DFT results

crystal & space group & theory & remark & result \\
\hline
cubic RuNi₃Al₄ & Im3̄m & HSE06 & without LO-TO splitting & top zone-centre optical mode 398 cm^-1 \\
monoclinic Pb₆S₅Se & C2/m & HSE06 & - & calculated bandgap energy 0.73 eV \\